Calculated properties

Formula  Space group  System  Method  Result
B2NP  P-4m2  (110) biaxial strain, ε = +1.2%  DFT (r2SCAN)  min. optical phonon freq. at Γ (imag. as negative) 264.4 1/cm; orientation-averaged phonon thermal conductivity at room temperature 61.77 W/mK; 300 K lattice thermal conductivity (LTC) transverse to the c axis 67.54 W/mK; lattice thermal conductivity in the c direction at room temperature 50.23 W/mK; orientation-averaged phonon thermal conductivity at room temperature for isotopically pure material 64.66 W/mK
Sn2AlCuO6  R3  under 16 GPa pressure  DFT (LDA)  near-Fermi-level density of states (DOS, window half-width ≈ 0.2 eV) 0.625 states/eV per atom
D022 VPd3  I4/mmm  +1.5% shear strain between [100] and [001]  PBEsol+SOC  calculated E_gap 0.00 eV
ZnCdSeTe  Pmm2  (001) biaxial strain, ε = +1%  GLLB-SC  calculated E_gap 1.20 eV